Computed values

Cd5ZnSTe5 (space group #25)
functional: r2SCAN
lattice constant a: 4.507 Å
lattice parameter b: 4.507 Å
unit-cell edge length c: 19.08 Å

TiZrCN (space group #160)
functional: r2SCAN
lattice constant a: 3.169 Å
unit-cell edge length c: 15.50 Å

Ti2OF5 (space group Imm2), Nb substituting for Ti, 1 in 8
functional: r2SCAN
lattice constant a: 5.548 Å
lattice parameter b: 7.653 Å
unit-cell edge length c: 5.564 Å
average of the 6 shortest interatomic distances from the doping site: 1.967 Å
volume change per atom: 2.570 %

FeSn2 (iron distannide) (space group #69), Mn_Sn center (site 2 of 2), sublattice concentration 1/24
functional: PBEsol
lattice constant a: 5.213 Å
lattice parameter b: 9.117 Å
unit-cell edge length c: 9.063 Å
average of the 15 shortest interatomic distances from the doping site: 3.090 Å
volume change per atom: -1.061 %

BaZn2Si2O7 (space group #63), Hg_Zn center, x_Hg = 8.33%
functional: HSE06
lattice constant a: 13.03 Å
lattice parameter b: 7.930 Å
unit-cell edge length c: 6.651 Å
average of the 4 shortest interatomic distances from the doping site: 2.213 Å
volume change per atom: 1.209 %

Ba2ZnSi2O7 (space group #15), S_O center (site 4 of 4), sublattice concentration 1/14
functional: HSE06
lattice constant a: 8.690 Å
lattice parameter b: 10.88 Å
unit-cell edge length c: 8.492 Å
⟨d_NN⟩ at the dopant site: 2.104 Å
volume change per atom: 5.578 %

HgZnSe2 (space group #122)
functional: PBEsol
lattice constant a: 5.907 Å
unit-cell edge length c: 11.66 Å
density ρ: 6.920 g/cm3
mean nearest-neighbor separation: 2.499 Å
mean separation ⟨d⟩ between zinc and its 4 closest neighbors: 2.447 Å

ZrTiGe2O8 (space group P2)
functional: r2SCAN
lattice constant a: 4.638 Å
lattice parameter b: 5.357 Å
unit-cell edge length c: 4.911 Å

FrNa2P (space group Pmmn)
functional: r2SCAN
lattice constant a: 4.978 Å
lattice parameter b: 7.070 Å
unit-cell edge length c: 7.452 Å
density ρ: 3.799 g/cm3
mean nearest-neighbor separation: 3.142 Å
minimum distance between any two atoms: 2.916 Å

CV2 (space group P-3m1), Bi substituting for V, 1 in 18
functional: r2SCAN
lattice constant a: 2.901 Å
unit-cell edge length c: 4.609 Å
average of the 3 shortest interatomic distances from the doping site: 2.381 Å
volume change per atom: 4.153 %

Co3NiCu3 (space group #44)
functional: PBEsol
lattice constant a: 2.480 Å
lattice parameter b: 3.485 Å
unit-cell edge length c: 17.46 Å
density ρ: 9.376 g/cm3
mean nearest-neighbor separation: 2.431 Å
minimum distance between any two atoms: 2.364 Å

Sr3TiO5 (space group #140)
functional: r2SCAN
lattice constant a: 6.896 Å
unit-cell edge length c: 11.45 Å

MgHgSeTe (space group #25), P_Te center, x_P = 12.5%
functional: PBEsol
lattice constant a: 4.409 Å
lattice parameter b: 4.437 Å
unit-cell edge length c: 6.128 Å
average of the 4 shortest interatomic distances from the doping site: 2.468 Å
volume change per atom: -2.074 %

Pb4CdS3Te2 (space group #12)
functional: HSE06
lattice constant a: 7.439 Å
lattice parameter b: 4.297 Å
unit-cell edge length c: 17.76 Å
density ρ: 7.635 g/cm3
mean nearest-neighbor separation: 2.986 Å
mean separation ⟨d⟩ between sulfur and its 6 closest neighbors: 2.944 Å

Ba4Pd3Cu (space group Pmm2)
functional: r2SCAN
lattice constant a: 4.466 Å
lattice parameter b: 4.670 Å
unit-cell edge length c: 11.94 Å

TiS3 (space group P21/m), I substituting for S (site 1 of 3), 4.17% I
functional: r2SCAN+D3(BJ)
lattice constant a: 4.972 Å
lattice parameter b: 3.405 Å
unit-cell edge length c: 8.965 Å
⟨d_NN⟩ at the dopant site: 2.571 Å
volume change per atom: 2.278 %

H2MoO3Cl2 (space group #31), W_Mo center, sublattice concentration 1/4
functional: rev-vdW-DF2
lattice constant a: 9.191 Å
lattice parameter b: 3.840 Å
average of the 2 shortest interatomic distances from the doping site: 1.760 Å
volume change per atom: 0.045 %

Na2H2Ni3P2O10 (space group P-1), As substituting for O (site 3 of 4), 1 in 20
functional: r2SCAN
lattice constant a: 5.114 Å
lattice parameter b: 5.641 Å
unit-cell edge length c: 7.672 Å
⟨d_NN⟩ at the dopant site: 2.234 Å
volume change per atom: 4.672 %

HfVS2Te2 (space group #10)
functional: rev-vdW-DF2
lattice constant a: 6.206 Å
lattice parameter b: 3.516 Å
unit-cell edge length c: 6.417 Å
density ρ: 6.525 g/cm3
mean nearest-neighbor separation: 2.547 Å
cell angle beta (conventional cell): 94.15 degrees

BaLaAl2O6 (space group #123)
functional: r2SCAN
lattice constant a: 3.857 Å
unit-cell edge length c: 7.658 Å
density ρ: 6.213 g/cm3
mean nearest-neighbor separation: 2.071 Å
mean separation ⟨d⟩ between barium and its 12 closest neighbors: 2.779 Å

InGaAl2N4 (space group P-42c), Ge substituting for In, 1 in 4
functional: r2SCAN
lattice constant a: 4.546 Å
unit-cell edge length c: 9.028 Å
average of the 4 shortest interatomic distances from the doping site: 1.937 Å
volume change per atom: -1.069 %

Zr2PtPdAlGa (space group #38)
functional: r2SCAN
lattice constant a: 5.848 Å
lattice parameter b: 4.508 Å
unit-cell edge length c: 7.812 Å
density ρ: 9.363 g/cm3
mean nearest-neighbor separation: 2.698 Å
mean separation ⟨d⟩ between gallium and its 11 closest neighbors: 2.866 Å

Sr3Pt7Au2 (space group #12)
functional: r2SCAN
lattice constant a: 9.554 Å
lattice parameter b: 5.516 Å
unit-cell edge length c: 9.544 Å

NiTiO3 (nickel titanium oxide) (space group #161), As_O center, sublattice concentration 1/24
functional: r2SCAN
remark: not the ground state
lattice constant a: 5.063 Å
unit-cell edge length c: 14.02 Å
average of the 4 shortest interatomic distances from the doping site: 2.308 Å
volume change per atom: 3.834 %